We ran r²SCAN on BaSrAg2S2F2 (P4mm) and found that its calculated band gap is 1.77 eV.

When Li2PaSe4Y (P2/m) is calculated with HSE06, the calculated band gap is 0.00 eV.

We ran HSE06 on LaO6SbZr (P312) and found that its calculated band gap is 5.08 eV.

When Hf6MnSe2 (P-62m) is calculated with r²SCAN, the calculated band gap is 0.00 eV.

We ran HSE06 on Cs3NaZn2Sn2 (Pm) and found that its calculated band gap is 0.57 eV.

When CaNi2Sn2 (I4/mmm) is calculated with r²SCAN, the calculated band gap is 0.00 eV.

We ran HSE06 on BrClH2O2Sr2 (P3m1) and found that its calculated band gap is 5.81 eV.

We ran HSE06 on CuPSe (Pnma) and found that its calculated band gap is 0.00 eV.

We ran r²SCAN on InRu4Sc3 (R-3m) and found that its calculated band gap is 0.00 eV.

We ran r2SCAN+rVV10 on AsCd4P2Rb (R-3m) and found that its calculated band gap is 0.26 eV.

When CuInMo2O8 (C2/c) is calculated with HSE06, the calculated band gap is 1.20 eV.

We ran HSE06 on AlBiO6Ru (P42nm) and found that its calculated band gap is 1.44 eV.

We ran HSE06 on NbO4V (C2) and found that its calculated band gap is 1.12 eV.

We ran r2SCAN+rVV10 on Br5CsPu2 (Immm) and found that its calculated band gap is 0.08 eV.

When Ag2InZn (P4mm) is calculated with r²SCAN, the calculated band gap is 0.00 eV.

When As3La8Se5 (R-3m) is calculated with r2SCAN+rVV10, the calculated band gap is 0.00 eV.